{"compound": "(100) rutile vanadium(IV) oxide surface", "space_group": "P42/mnm", "system": "film 6.9 angstroms in thickness", "method": "PBE", "density of states N(E) averaged over approximately E_F ± 0.2 eV [states/eV per atom]": 0.412, "spin polarisation in the vicinity of the Fermi level [%]": 95.69, "maximum atom-resolved spin moment [μ_B]": 1.486}